Simulation summary

SiC (P6$_{3}$mc), Li_i at the (0001) single Shockley SF (3,1), 4H, Zhdanov symbol read toward the Si-face, q = +1, referenced to its lowest-energy site in bulk on the low-energy side of the polar stacking fault by r2SCAN (VASP) (remark: not checked against measurements; uncertain by about 0.005 eV from the potential step across the fault) => site energy at 12.3 Å from the fault center toward the anion face, next to 4 C 0.002 eV, relative energy of the site coordinated by 4 Si and 6 C atoms, 12.3 Å from the fault centre towards the cation-terminated face 1.396 eV, site energy E$_{site}$ for a position adjacent to 4 Si and 6 C, offset 12.9 Å from the middle of the fault toward the anion-polar face 1.387 eV, site energy at 14.9 Å from the fault center toward the anion face, next to 3 C 0.186 eV
*W(C$_{2}$H$_{5}$) → *W + *C$_{2}$H$_{5}$ on W(110) by rev-vdW-DF2 => W–C distance in the transition state, breaking bond 2.72 Å, imaginary frequency of the transition state (magnitude, rigid slab) 141 1/cm, net Bader charge on the adsorbate in the activated complex -0.51 e, E$_{ZPE}$(TS) − E$_{ZPE}$(IS) -0.02 eV
Al$_{3}$Sc (Pm-3m), Si in solid solution, rich conditions defined by equilibrium with the elemental solids or by vacancy formation energies falling to zero, other intermetallic or compound phases disregarded by optB86b-vdW on r2SCAN geometries (remark: the same calculation in r2SCAN missed its lab check) => activation energy for Al-vacancy-mediated diffusion at equilibrium under Al-rich conditions, referenced to the most stable site 2.30 eV, equilibrium activation energy Q for diffusion via Al vacancies in the Sc-rich limit, measured from its lowest-energy site 1.66 eV
amorphous multicomponent oxide with In, Ga and Zn cations in a mole ratio of 3:1:1, In atom (bonded to 4 O; to 5 O without the defect; 2.71 Å from the defect) at an O vacancy (charge 0; the missing O was bonded to 3 In and 1 Ga; nearest metals Ga at 1.6 Å, In at 1.8 Å, In at 2.4 Å, In at 2.7 Å and In at 3.4 Å) by LAK on r2SCAN geometries (remark: such values missed their lab check, which had only other elements; a learned potential made the glass) => ¹¹⁵In C_Q 256 MHz
amorphous Si3N4 with 4.3 NH2 and 4.3 NH per nm², reaction N-H* + Si2H6 → N-SiH2(SiH3)* + H2, 1.16 nm² cell, gas at 10 Pa by transition-state theory on HSE06-D3(BJ)//r2SCAN+rVV10 (remark: r2SCAN+rVV10 missed its lab check on sticking probabilities; a lower path may exist; its edge-sharing tetrahedra may be unusually reactive; one patch of a glass that a learned potential made; the slab has a lower form) => log10 of the site-normalized net reaction rate in s⁻¹ at 150 °C, with competing channels neglected -8.3, log10 of the site-normalized net reaction rate in s⁻¹ at 250 °C, with competing channels neglected -6.7, log10 of the site-normalized net reaction rate in s⁻¹ at 350 °C, with competing channels neglected -5.6, log10 of the site-normalized net reaction rate in s⁻¹ at 450 °C, with competing channels neglected -4.9
bare Co(0001) surface, surface Co atom (bonded to H and 9 Co; level with the adsorbate-free surface's top heavy atom; one of 3 alike) beside the adsorbed product of the step aniline → NHPh* + H* (aniline dissociates at a bond to H), adsorbed at an areal density of 1.19/nm² by RPBE ΔSCF on r2SCAN+rVV10 geometries (remark: its lab check passed, but had no case like this; the product may have lower forms; about the mean of a spin-split line) => Co 2p3/2 binding energy shift relative to the substrate peak -0.12 eV
GaN(0001) with a mixed termination of 75% Ga–NH$_{2}$ and 25% Ga–NH$_{3}$, after F replaces 2.9 × 10¹⁴ NH$_{2}$ per cm², removal of one surface atom as GaF3(g), 1.05 nm² slab cell by rev-vdW-DF2//r2SCAN+rVV10 (remark: not checked against measurements; an upper bound; the polar slab has an unscreened field) => lowest removal energy found among the sites, with any ligands supplied by the surface 8.22 eV
transition state in the aqueous cleavage of the Si-Si bond of Si(SiH3)2(OH)-SiH3 (a cluster model of silicon) by water, 1 further explicit water, in pure water, direct path with no adduct; at this point: Si-O forms, Si-Si breaks and H transfer by ωB97M-V/SMD//B3LYP-D4 => Wiberg bond order between the central Si and the leaving Si 0.20, IAO atomic charge at the Si centre 0.98 e, IAO-derived partial atomic charge on the Si being displaced -0.20 e, Wiberg bond index of the forming Si–O bond 0.56
bare TiN(100), reaction HfCp(NMe2)3 → Hf(C5H5)(NMe2)2* + NMe2* (HfCp(NMe2)3 = (cyclopentadienyl)tris(dimethylamido)hafnium), 1.16 nm² cell by r2SCAN+rVV10 (remark: this method missed its lab check on barriers; a higher saddle may lie on the way; crowded by its periodic images) => reaction barrier from the adsorbed state 0.88 eV, transition-state energy relative to the separated reactants -1.24 eV
gas-phase reaction RuCpEt(CO)2 + HF → RuEtF(CO)2 + CpH by ωB97M(2)//PBE0-D3(BJ) (remark: not checked against measurements; the saddle lies below the separated products; the barrier from the reactants' complex may be much higher) => Δ‡H (one step, 298 K, from separated reactants) 121.1 kJ/mol
the gas-phase dissociation Ru(C2H4)(CO)⁺ → Ru(C2H4) + CO⁺ by ωB97M-V//ωB97X-D3(BJ) (remark: not checked against measurements) => fragmentation energy at 0 K 9.07 eV
first intermediate in the aqueous cleavage of the Si-O bond of Si(OH)3-OTi(OH)3 (a cluster model of a silicate of Ti) by acid hydrolysis with H3O⁺, 3 further explicit waters, etchant at 1 mol/L, associative path; at this point: adduct by B3LYP-D4/C-PCM => interatomic distance r(Si-O) for the bond to the departing group 1.659 Å
isolated V⁰–Te⁰ atom pair, lowest state found, a positive value means Te is the positive end of the dipole by scalar-relativistic r2SCAN => dipole at 0.3 Å internuclear separation 1.11 D, dipole at 0.35 Å internuclear separation 1.86 D, dipole at 0.4 Å internuclear separation -0.38 D, dipole at 0.45 Å internuclear separation -2.28 D, dipole at 0.5 Å internuclear separation -1.06 D, dipole at 0.6 Å internuclear separation -0.44 D
amorphous InGaZnO$_{4}$, O atom (neighbours Zn at 1.98 Å (which has 4 O), In at 2.08 Å (5 O), In at 2.13 Å (4 O), Ga at 2.32 Å (4 O); 2.23 Å from the defect) at an O vacancy (charge 0; the missing O was bonded to 1 In, 2 Ga and 1 Zn; nearest metals Ga at 1.5 Å, Ga at 1.7 Å, Zn at 2.2 Å, In at 2.4 Å and Ga at 3.5 Å) by r²SCAN (remark: not checked against measurements; a learned potential made the glass; with the core hole its sign may differ) => O 1s XPS binding energy shift (initial-state approximation) referenced to the mean of all O sites in the defect-free film 0.50 eV, initial-state O 1s core-level shift (CLS) from the same atom's binding energy in the pristine structure 0.72 eV
polar o-ZrO$_{2}$ with 3.12% of the cations replaced by Sr and 1.56% of the O sites left vacant as compensation, ε = -2% (biaxial), (111) film, Zr$_{31}$SrO$_{63}$ SQS supercell, uniform P reversal, oxygen moving across the cation planes via a Pbcm structure by LDA (remark: not checked against measurements) => transition-state energy for polarization switching, relative to the initial polar state 115.2 meV per formula unit, energy of the switched state relative to the initial state, with the dopant sites unchanged -1.5 meV per formula unit, half the switched polarization along c 62.7 μC/cm2
dried a-SiO$_{2}$ with strained, exposed Si atoms and 1.4 free OH groups per nm², Cl atom (bonded to Mo; Cl-Mo 2.30 Å; one of 2 alike) of intact adsorbed MoOCl4, adsorbed at an areal density of 0.69/nm² by HSE06 ΔSCF on r2SCAN+rVV10 geometries (remark: its lab check passed, but had no case like this; one small patch, and a learned potential made the glass; the surface is metastable, as it has a lower form; at best metastable, as a reacted form is lower; less sure, as electrons probably drifted into a level that the hole pulls down) => Cl 2p3/2 binding energy (referenced to the vacuum level of the adsorbate-free surface, calibrated to one measured line) 205.57 eV
gas-phase dissociation BH2Et → BHEt + H by ωB97M-V//ωB97X-D3(BJ) (remark: not checked against measurements) => bond dissociation energy (BDE) at 0 K 4.47 eV
second transition state in the aqueous cleavage of the Si-N bond of Si(SiH3)(NH2)2-NHSiH3 (a cluster model of silicon-rich nitride) by water (helped by H3PO4), 3 further explicit waters, etchant at 1 mol/L, associative path; at this point: 2 H transfers by ωB97M-V/SMD//B3LYP-D4 => Si-N Wiberg bond order (bond to the leaving group) 0.83, IAO atomic charge at the Si centre 1.35 e, IAO-derived partial atomic charge on the N being displaced -1.16 e
Al5W (P6322) by HSE (remark: not checked against measurements) => Fermi surface area (both spin channels included) 12.1 Å⁻², average Fermi velocity 9.24 ×10⁵ m/s, N(E$_{F}$) 0.131 states/(eV atom)
fluorinated (111) facet of bixbyite In$_{2}$O$_{3}$ carrying 3.4 F per square nanometre, reaction In* + F* + CH4(g) → In(CH3)* + HF(g) at a top In atom (originally bonded to 3 O and 3 F), 1.78 nm² slab cell by ωB97M-V//r2SCAN+rVV10 (remark: not checked against measurements; a state may be metastable) => ΔE of ligand uptake 1.98 eV
gas-phase reaction PdCl2 → PdCl + Cl by PBE0-D3(BJ) (remark: spin-orbit coupling is treated only roughly) => Pd-Cl bond distance to the departing ligand in the reactant complex 2.206 Å, total Mayer-Wiberg bond order to the leaving ligand 0.74, k$_{rel}$ (relaxed force constant) of the bond undergoing dissociation 236 N/m, Bader charge of the leaving ligand in the reactant -0.40 e, electronic dissociation energy to unrelaxed fragments 231 kJ/mol
amorphous multicomponent oxide with In, Ga and Zn cations in a mole ratio of 1:2:1, O atom (bonded to 3 Ga; 3.10 Å from the defect) at an O vacancy holding one H (charge -1; as H on metal; the missing O was bonded to 1 In, 1 Ga and 1 Zn; nearest metals Ga at 1.7 Å, In at 2.1 Å, Zn at 2.5 Å, Ga at 2.9 Å and Ga at 3.1 Å) by r²SCAN (remark: not checked against measurements; a learned potential made the glass; it may ionize in a larger cell; metals trap two of the electrons, and in HSE06 such forms are almost never as stable as charge +1; without the cell's charged background, about 0.2 eV higher per unit of positive charge; with the core hole its sign may differ) => O 1s XPS binding energy shift (initial-state approximation) referenced to the mean of all O sites in the defect-free film 0.35 eV, initial-state O 1s core-level shift (CLS) from the same atom's binding energy in the pristine structure 0.15 eV
otherwise H-covered Si(001)-2×1, reaction Ge2H6(g) → Ge2H5* + H* (dissociative adsorption) at neighbouring atoms of two dimers in one row (bare Si and bare Si), 2.36 nm² cell by transition-state theory on RPBE//r2SCAN+rVV10 (remark: r2SCAN+rVV10 missed its lab check on barriers; the saddle may be that of another motion) => log10 of the reaction rate per free site in s⁻¹ from the gas at 1 Torr and 400 °C 0.8, log10 of the reaction rate per free site in s⁻¹ from the gas at 1 Torr and 600 °C 1.0, log10 of the reaction rate per free site in s⁻¹ from the gas at 1 Torr and 800 °C 1.1, log10 of the reaction rate per free site in s⁻¹ from the gas at 1 Torr and 1000 °C 1.3
Al(N(CH$_{3}$)$_{3}$)(ads) on IrAl(110) terminated by a mixed Al/Ir layer by optB88-vdW//rev-vdW-DF2 (remark: the same calculation in rev-vdW-DF2 missed its lab check) => formation energy referenced to solid Al and gas-phase CH$_{4}$, NH$_{3}$ and H$_{2}$ 0.09 eV